Within PET-OMAD-S (machine-learned potential), trigonal Sr3AsP (space group P3m1) is found to have an excess enthalpy over a mechanical mixture of P-3m1 Sr3P2 and P-3m1 Sr3As2 of 2.702 meV per atom.